Simulation summary

Q: What does ωB97M-V/SMD//B3LYP-D4 give for the cleavage of the Si–N bond in the silicon nitride model cluster Si(NH₂)₂F-NHSiH₃ by aqueous HF₂⁻ in the presence of NH₄⁺ (3 extra explicit H2O, [preassociated etchant] = 1 M, associative mechanism) (remark: this method missed its lab check; the change with temperature is unreliable; probably overstates the barrier, as another protonated group would leave first; another path, with a much lower barrier, may be taken instead; ωB97M-V's Si-N barriers are far below those from measured etch rates)?
A: The Gibbs free energy barrier at 80 °C (largest rise from the reactants or any preceding minimum) is 57.7 kJ mol⁻¹ and the log10 of the reaction rate per bond in 1/s from the Eyring equation at 80 °C with the preassociated etchant complex at 1 M is 4.3.

Task: estimate the r²SCAN+rVV10//rev-vdW-DF2 result for an adsorbed hydrogen atom on a rhodium (111) surface already carrying 1.9 cyclopentadienyl ligands per square nanometer (periodic surface cell of 1.57 square nanometres) (remark: the same calculation in rev-vdW-DF2 missed its lab check on clean surfaces; the slab's lower magnetic state isn't used).
Answer: E_form (ref. H₂(g)) -0.61 eV

Q: What does r²SCAN+rVV10 give for polar orthorhombic (Pca21) HfO2 with Ce on 6.25% of the cation sites ((001) film at -1% biaxial strain, one quasi-random Hf30Ce2O64 cell, lowest unconstrained path found for polarization reversal in 32 formula units)?
A: The V/N_cation at the transition state is 33.22 Å^3 and the computed bandgap (at the transition state) is 2.48 eV.

Task: estimate the r²SCAN-D4//ωB97X-D3(BJ) result for the gas-phase ligand exchange Nb((CH3)3CN)(N(CH3)2)3 + BH3 → NbH((CH3)3CN)(N(CH3)2)2 + BH2N(CH3)2 (remark: not checked against measurements).
Answer: ΔH of reaction at 298 K -79.3 kJ mol⁻¹

Q: What does ωB97M-V//ωB97X-D3(BJ) give for the gas-phase dissociative ionization e⁻ + Si(NMe2)(OMe)3 → Si(NMe2)(OMe)2 + OCH3⁺ (rearranged) + 2 e⁻ (remark: not checked against measurements)?
A: The thermochemical threshold at 0 K is 12.46 eV.

Q: What does LAK + Boltzmann transport with a constant mean free path give for cubic Cu₅Lu (DFT-r2SCAN optimised crystal structure) (remark: not checked against measurements)?
A: The orbital magnetoresistance with the field perpendicular to the current (three-axis average, field × mean free path = 100 T nm) is 3.9 %, the orbital magnetoresistance with the field perpendicular to the current (three-axis average, field × mean free path = 1000 T nm) is 71 %, the three-axis-averaged longitudinal orbital magnetoresistance at Bλ = 100 T·nm is 2.0 % and the three-axis-averaged longitudinal orbital magnetoresistance at Bλ = 1000 T·nm is 31 %.

Task: estimate the transition-state theory on rev-vdW-DF2//r²SCAN+rVV10 result for the ligand transfer F* + AlH(CH3)2 → H* + AlF(CH3)2, which hands H to a top Zr atom (originally bonded to 6 F) on β-phase ZrF₄(100) (in-plane supercell area: 1.54 nm2) (remark: r2SCAN+rVV10 missed its lab check on barriers; a higher saddle may lie on the way; a lower path may exist; the products lie above the transition state).
Answer: log10 of the rate constant (s⁻¹) from the adsorbed state at 150 °C 5.8, log10 of the rate constant (s⁻¹) from the adsorbed state at 250 °C 7.1 and log10 of the rate constant (s⁻¹) from the adsorbed state at 350 °C 7.9

Q: What does r²SCAN-D4//ωB97X-D3(BJ) give for the gas-phase dissociative ionization e⁻ + SnCl3(OEt) → SnCl2(OEt) + Cl⁺ + 2 e⁻ (remark: not checked against measurements)?
A: The thermochemical threshold at 0 K is 16.50 eV.